AcCH (space group C2/m) / r2SCAN meta-GGA / mean atoms-in-molecules (AIM) charge on Ac: 1.85 e / mean atoms-in-molecules (AIM) charge on C: -1.06 e / mean atoms-in-molecules (AIM) charge on H: -0.79 e
AlIr₃Ca₂ (space group #166) / r2SCAN meta-GGA / mean atoms-in-molecules (AIM) charge on Ca: 1.34 e / mean atoms-in-molecules (AIM) charge on Ir: -1.51 e / mean atoms-in-molecules (AIM) charge on Al: 1.86 e
RhNiRbBr₆ (space group #149) / r²SCAN+U+rVV10 / mean atoms-in-molecules (AIM) charge on Rb: 0.87 e / mean atoms-in-molecules (AIM) charge on Ni: 1.02 e / mean atoms-in-molecules (AIM) charge on Rh: 0.74 e / mean atoms-in-molecules (AIM) charge on Br: -0.44 e
SnSb2F8 (space group C2/m) / r²SCAN+rVV10 / mean atoms-in-molecules (AIM) charge on Sn: 1.70 e / mean atoms-in-molecules (AIM) charge on Sb: 2.26 e / mean atoms-in-molecules (AIM) charge on F: -0.78 e
GaPtLi₂ (space group #216) / r2SCAN meta-GGA / mean atoms-in-molecules (AIM) charge on Li: 0.85 e / mean atoms-in-molecules (AIM) charge on Pt: -1.80 e / mean atoms-in-molecules (AIM) charge on Ga: 0.11 e
Ca5LaIn4 (space group P4/mmm) / r2SCAN meta-GGA / mean atoms-in-molecules (AIM) charge on Ca: 1.26 e / mean atoms-in-molecules (AIM) charge on La: -0.63 e / mean atoms-in-molecules (AIM) charge on In: -1.42 e
τ-Co₂₁Ta₂B₆ / r2SCAN meta-GGA / mean atoms-in-molecules (AIM) charge on Ta: 1.39 e / mean atoms-in-molecules (AIM) charge on Co: 0.00 e / mean atoms-in-molecules (AIM) charge on B: -0.47 e
TaOBr2 (space group C2/m) / r²SCAN+rVV10 / mean atoms-in-molecules (AIM) charge on Ta: 2.24 e / mean atoms-in-molecules (AIM) charge on O: -1.20 e / mean atoms-in-molecules (AIM) charge on Br: -0.52 e
InZnPtRh (space group #216) / r2SCAN meta-GGA / mean atoms-in-molecules (AIM) charge on Rh: -0.49 e / mean atoms-in-molecules (AIM) charge on Pt: -0.94 e / mean atoms-in-molecules (AIM) charge on Zn: 0.57 e / mean atoms-in-molecules (AIM) charge on In: 0.86 e
AlMgBa (space group #139) / r2SCAN meta-GGA / mean atoms-in-molecules (AIM) charge on Ba: 1.03 e / mean atoms-in-molecules (AIM) charge on Mg: 1.19 e / mean atoms-in-molecules (AIM) charge on Al: -2.21 e
Li₃BrCl₂ (space group #43) / r2SCAN meta-GGA / mean atoms-in-molecules (AIM) charge on Li: 0.90 e / mean atoms-in-molecules (AIM) charge on Br: -0.89 e / mean atoms-in-molecules (AIM) charge on Cl: -0.91 e
Cr₄OF₁₁ (space group #1) / r²SCAN+U / mean atoms-in-molecules (AIM) charge on Cr: 2.11 e / mean atoms-in-molecules (AIM) charge on O: -0.80 e / mean atoms-in-molecules (AIM) charge on F: -0.69 e
NiBa₂Sb₂ (space group #72) / r²SCAN+rVV10 / mean atoms-in-molecules (AIM) charge on Ba: 1.24 e / mean atoms-in-molecules (AIM) charge on Ni: -0.23 e / mean atoms-in-molecules (AIM) charge on Sb: -1.12 e
PtMo₅Nb₆ (space group #71) / r2SCAN meta-GGA / mean atoms-in-molecules (AIM) charge on Nb: 0.74 e / mean atoms-in-molecules (AIM) charge on Mo: -0.53 e / mean atoms-in-molecules (AIM) charge on Pt: -1.78 e
HfY₂S₅ (space group #63) / r²SCAN+rVV10 / mean atoms-in-molecules (AIM) charge on Y: 2.04 e / mean atoms-in-molecules (AIM) charge on Hf: 2.29 e / mean atoms-in-molecules (AIM) charge on S: -1.27 e
Rb2NaUI6 (space group P21/c) / r²SCAN+U / mean atoms-in-molecules (AIM) charge on Rb: 0.85 e / mean atoms-in-molecules (AIM) charge on Na: 0.87 e / mean atoms-in-molecules (AIM) charge on U: 1.89 e / mean atoms-in-molecules (AIM) charge on I: -0.74 e
Pt₇HfCa₂P₃ (space group #119) / r2SCAN meta-GGA / mean atoms-in-molecules (AIM) charge on Ca: 1.45 e / mean atoms-in-molecules (AIM) charge on Hf: 2.03 e / mean atoms-in-molecules (AIM) charge on Pt: -0.63 e / mean atoms-in-molecules (AIM) charge on P: -0.18 e
CoIr3 (space group P63/mmc) / r2SCAN meta-GGA / mean atoms-in-molecules (AIM) charge on Co: 0.61 e / mean atoms-in-molecules (AIM) charge on Ir: -0.20 e
Ba3NpF10 (space group Cmcm) / r²SCAN+U / mean atoms-in-molecules (AIM) charge on Ba: 1.74 e / mean atoms-in-molecules (AIM) charge on Np: 2.83 e / mean atoms-in-molecules (AIM) charge on F: -0.81 e
Ga₃SiCN₃ (space group #6) / r2SCAN meta-GGA / mean atoms-in-molecules (AIM) charge on Ga: 1.59 e / mean atoms-in-molecules (AIM) charge on Si: 3.01 e / mean atoms-in-molecules (AIM) charge on C: -2.32 e / mean atoms-in-molecules (AIM) charge on N: -1.82 e
CuInHfS3 (space group Cmcm) / r2SCAN meta-GGA / mean atoms-in-molecules (AIM) charge on Cu: 0.45 e / mean atoms-in-molecules (AIM) charge on In: 0.77 e / mean atoms-in-molecules (AIM) charge on Hf: 2.20 e / mean atoms-in-molecules (AIM) charge on S: -1.14 e
Hg₂SiF₅ (space group #8) / r²SCAN+rVV10 / mean atoms-in-molecules (AIM) charge on Hg: 0.47 e / mean atoms-in-molecules (AIM) charge on Si: 3.40 e / mean atoms-in-molecules (AIM) charge on F: -0.87 e
Zn₄LaBa (space group #44) / r2SCAN meta-GGA / mean atoms-in-molecules (AIM) charge on Ba: 1.09 e / mean atoms-in-molecules (AIM) charge on La: 1.34 e / mean atoms-in-molecules (AIM) charge on Zn: -0.61 e
Mg3Pd2Pt2 (space group C2/m) / r2SCAN meta-GGA / mean atoms-in-molecules (AIM) charge on Mg: 1.60 e / mean atoms-in-molecules (AIM) charge on Pd: -1.10 e / mean atoms-in-molecules (AIM) charge on Pt: -1.30 e
CuHg2BS4 (space group I-4) / r2SCAN meta-GGA / mean atoms-in-molecules (AIM) charge on Cu: 0.54 e / mean atoms-in-molecules (AIM) charge on Hg: 0.58 e / mean atoms-in-molecules (AIM) charge on B: 1.60 e / mean atoms-in-molecules (AIM) charge on S: -0.83 e
LaSbO (space group I4/mmm) / r2SCAN meta-GGA / mean atoms-in-molecules (AIM) charge on La: 1.98 e / mean atoms-in-molecules (AIM) charge on Sb: -0.60 e / mean atoms-in-molecules (AIM) charge on O: -1.38 e
Rh5Ir4Cu (space group P4/mmm) / r2SCAN meta-GGA / mean atoms-in-molecules (AIM) charge on Rh: 0.05 e / mean atoms-in-molecules (AIM) charge on Ir: -0.10 e / mean atoms-in-molecules (AIM) charge on Cu: 0.16 e
Pt₂Zr₄N (space group #227) / r2SCAN meta-GGA / mean atoms-in-molecules (AIM) charge on Zr: 1.63 e / mean atoms-in-molecules (AIM) charge on Pt: -2.32 e / mean atoms-in-molecules (AIM) charge on N: -1.89 e
AlLiRb₂F₆ (space group #166) / r2SCAN meta-GGA / mean atoms-in-molecules (AIM) charge on Rb: 0.91 e / mean atoms-in-molecules (AIM) charge on Li: 0.93 e / mean atoms-in-molecules (AIM) charge on Al: 2.63 e / mean atoms-in-molecules (AIM) charge on F: -0.90 e
BiPtInO6 (space group P42nm) / r2SCAN meta-GGA / mean atoms-in-molecules (AIM) charge on Bi: 2.56 e / mean atoms-in-molecules (AIM) charge on Pt: 1.76 e / mean atoms-in-molecules (AIM) charge on In: 2.04 e / mean atoms-in-molecules (AIM) charge on O: -1.06 e
Sn₃InLa₄ (space group #25) / r2SCAN meta-GGA / mean atoms-in-molecules (AIM) charge on La: 1.31 e / mean atoms-in-molecules (AIM) charge on In: -1.16 e / mean atoms-in-molecules (AIM) charge on Sn: -1.36 e
MnMg₆N₅ (space group #193) / r2SCAN meta-GGA / mean atoms-in-molecules (AIM) charge on Mg: 1.68 e / mean atoms-in-molecules (AIM) charge on Mn: 0.69 e / mean atoms-in-molecules (AIM) charge on N: -2.16 e